Simulation summary

* orthorhombic In₄GaSb₅ (Imm2): DFT (LDA) formation energy -0.11 eV per atom
* trigonal FrLi₃S₂ (P3̄m1), biaxial ε_∥ = +2%, (101̄0) plane: PBEsol+SOC volume 32.5 Å³ per atom
* tetragonal Cd₃S₂Te (I4̄m2): DFT-PBEsol computed band gap 0.49 eV
* trigonal BGa₃Al₄N₈ (P3m1): DFT-r2SCAN density 4.451 g/cm³, mean distance to the nearest neighbour 1.838 Å, lattice constant a 3.085 Å, lattice constant c 19.92 Å, mean distance from the B site to its 4 nearest neighbours 1.767 Å
* hexagonal Nb₅As₂P₃ (P6̄m2): DFT-PBEsol bulk modulus 189 GPa
* tetragonal Ca₈CdPd₃ (P422): MACE-MPA-0 (machine-learned potential) (remark: without LO-TO splitting) highest zone-center phonon frequency 184 cm⁻¹
* orthorhombic Mg₃HgSSe₃ (Amm2): SG4 (remark: doubtful) static dielectric constant 9.8
* tetragonal MgSc₂Au (P4/mmm): MACE-MPA-0 (machine-learned potential) elastic constant C44 41.24 GPa, Poisson's ratio (Hill average) 0.285, longitudinal speed of sound in a polycrystal 4.307 km/s, transverse speed of sound in a polycrystal 2.361 km/s, elastic Debye temperature 283.4 K
* trigonal NbPt₂S₂Se₄ (P3m1): DFT-HSE06 density of states within about 0.2 eV of the Fermi level 0.218 states/eV per atom
* BaYNi2Si2 (P4mm): DFT-r2SCAN (remark: doubtful: it relaxed to a cell whose proportions differ from the given one's by over 8%) volume 22.3 Å³ per atom
* L12 CrPt₃, biaxial ε_∥ = +0.75%, (110) plane: DFT-r2SCAN (remark: without LO-TO splitting) highest zone-center phonon frequency 209 cm⁻¹
* WTi2C2Si (P63/mmc): PET-OMat-S (machine-learned potential) (remark: without LO-TO splitting) highest zone-center phonon frequency 657 cm⁻¹
* rhombohedral Li₃WO₃F₃ (R3): DFT-r2SCAN (remark: doubtful) mean electron effective mass 5.80 electron masses
* cubic HfIrAl (F4̄3m): vdW-DF2 formation energy -0.85 eV per atom
* tetragonal Ta₂WC₂Si (I4mm): DFT-r2SCAN resistivity times mean free path, ρλ (along c) 104.1 10⁻¹⁶ Ω m²
* orthorhombic Mo₂RuNi (Pmmm): DFT (LDA) (remark: doubtful: it includes the strain energy of another functional's geometry) energy relative to the P4/mmm structure 48.40 meV/atom